Calculations on O trapped at a vacancy of Co in CoSi2 (Fm-3m) (O next to 2 Si) with r²SCAN yield a vibrational energy ħω of O in the fixed host (lowest of three modes) of 26 meV, a vibrational energy ħω of O in the fixed host (middle of three modes) of 55 meV and a vibrational energy ħω of O in the fixed host (highest of three modes) of 69 meV.